Simulation summary

Task: estimate the transition-state theory on optB88-vdW//r2SCAN+rVV10 result for the reaction [C2H3O2]* + Ru(dmbd)(CO)3 → [C2H3O2]Ru(dmbd)(CO)2* + CO (Ru(dmbd)(CO)3 = tricarbonyl(2,3-dimethylbutadiene)ruthenium) at a full inhibitor layer of acetic acid (bound by AcOH + OH* → C2H3O2* + H2O; 0.7 per nm²) on SiOCH, modeled as methylated amorphous SiO₂ with 2.8 Si-CH₃ and 1.4 OH per nm² (cell footprint 1.45 nm², gas pressure set to 10 Pa) (remark: not checked against measurements; from a constrained structure, not a true saddle; one patch of a glass that a learned potential made; the slab may have a lower form; with estimated vibrations).
Answer: log10(k/s⁻¹) from the adsorbed state at 250 °C -5.7

Task: estimate the transition-state theory on HSE06-D3(BJ)//r2SCAN+rVV10 result for the reaction [C2F3O2]* + Hf(NMe2)4 → NMe2* + [C2F3O2]Hf(NMe2)3 (Hf(NMe2)4 = tetrakis(dimethylamido)hafnium) at a full inhibitor layer of CF3COOH (bound by CF3COOH + NH2* → C2O2F3* + NH3; 3.4 per nm²), less one molecule per cell, on a-Si₃N₄ with 4.3 NH₂/nm² and 4.3 NH/nm² (cell footprint 1.16 nm², gas pressure set to 10 Pa) (remark: not checked against measurements; an unconfirmed saddle; its edge-sharing tetrahedra may be unusually reactive; one patch of a glass that a learned potential made; the slab has a lower form; with estimated vibrations).
Answer: log10(k/s⁻¹) from the adsorbed state at 250 °C -12.8

Task: estimate the transition-state theory on HSE06-D3(BJ)//r2SCAN+rVV10 result for the reaction O-[C4H12NSi]* + Mo(NMe2)4 → O-Mo(NMe2)3* + [C4H12NSi]NMe2 (Mo(NMe2)4 = tetrakis(dimethylamido)molybdenum) at a full inhibitor layer of bis(dimethylamino)dimethylsilane (bound by SiMe2(NMe2)2 + H* → SiC4H12N* + C2H7N; 1.8 per nm²) on amorphous Al₂O₃ with 7.2×10¹⁴ OH/cm² (cell footprint 1.11 nm², gas pressure set to 10 Pa) (remark: not checked against measurements; an unconfirmed saddle; its electronic state is in doubt; one patch of a glass that a learned potential made; the slab has a lower form; with estimated vibrations).
Answer: log10(k/s⁻¹) from the adsorbed state at 250 °C -18.0

Q: What does transition-state theory on rev-vdW-DF2//r2SCAN+rVV10 give for the reaction Hf(OtBu)4 → Hf(OtBu)3* + OtBu* (Hf(OtBu)4 = tetrakis(tert-butoxo)hafnium) at a full inhibitor layer of ethanol (bound by EtOH → C2H5O* + ½ H2; 5.7 per nm²), less one molecule per cell, on clean Ru(0001) surface (cell footprint 1.57 nm², gas pressure set to 10 Pa) (remark: not checked against measurements; from a constrained structure, not a true saddle; the inhibitors move aside, over an unknown barrier; with estimated vibrations)?
A: The log10(k/s⁻¹) from the adsorbed state at 250 °C is -22.0.

Task: estimate the transition-state theory on optB88-vdW//r2SCAN+rVV10 result for the reaction [S]* + HfCl4 → Cl* + [S]HfCl3* at a full inhibitor layer of butanethiol (bound by BuSH → C4H9* + S* + ½ H2; 2.7 per nm²) on bare W(110) (1.48 nm² cell, gas at 10 Pa) (remark: not checked against measurements; an unconfirmed saddle; the top may be a constrained point on the way into the layer; with estimated vibrations).
Answer: log10(k/s⁻¹) from the adsorbed state at 250 °C 8.8

Task: estimate the transition-state theory on rev-vdW-DF2//r2SCAN+rVV10 result for the reaction O-H* + Ru(tmm)(CO)3 → O-Ru(CO)3(tmm·H)* (Ru(tmm)(CO)3 = tricarbonyl(trimethylenemethane)ruthenium) at a full inhibitor layer of bis(dimethylamino)dimethylsilane (bound by SiMe2(NMe2)2 + H* → SiC4H12N* + C2H7N; 1.7 per nm²) on amorphous HfO₂ with 6.7×10¹⁴ OH/cm² (cell footprint 1.19 nm², gas pressure set to 10 Pa) (remark: not checked against measurements; one patch of a glass that a learned potential made; with estimated vibrations).
Answer: log10(k/s⁻¹) from the adsorbed state at 250 °C -8.6

Task: estimate the transition-state theory on rev-vdW-DF2//r2SCAN+rVV10 result for the reaction AlMe2(OiPr) → AlMe(OiPr)* + Me* (AlMe2(OiPr) = isopropoxodimethylaluminium) at a full inhibitor layer of acetic acid (bound by AcOH → C2H3O2* + ½ H2; 6.7 per nm²) on clean Cu(111) surface (cell footprint 1.48 nm², gas pressure set to 10 Pa) (remark: not checked against measurements; a higher saddle may lie on the way; an unconfirmed saddle; the inhibitors move aside, over an unknown barrier; with estimated vibrations).
Answer: log10(k/s⁻¹) from the adsorbed state at 250 °C 1.6

Task: estimate the transition-state theory on HSE06-D3(BJ)//r2SCAN+rVV10 result for the reaction O-H* + Hf(NMe2)4 → O-Hf(NMe2)3* + HNMe2 (Hf(NMe2)4 = tetrakis(dimethylamido)hafnium) at a full inhibitor layer of (dimethylamino)trimethylsilane (bound by SiMe3(NMe2) + H* → SiC3H9* + C2H7N; 3.9 per nm²) on amorphous Ta2O5 with 4.7 OH per nm² (1.27 nm² cell, gas at 10 Pa) (remark: not checked against measurements; from a constrained structure, not a true saddle; one patch of a glass that a learned potential made; the slab has a lower form; with estimated vibrations).
Answer: log10(k/s⁻¹) from the adsorbed state at 250 °C -45.9

Q: What does transition-state theory on rev-vdW-DF2//r2SCAN+rVV10 give for the reaction SiMe2(NMe2)2 → C6H17N2Si* + H* (by C-H scission, on the surface's metal atoms; SiMe2(NMe2)2 = bis(dimethylamino)dimethylsilane) on pristine TiN(100) (cell footprint 1.16 nm², gas pressure set to 10 Pa) (remark: this method missed its lab check on sticking probabilities; with estimated vibrations)?
A: The log10(k/s⁻¹) from the adsorbed state at 250 °C is -3.4.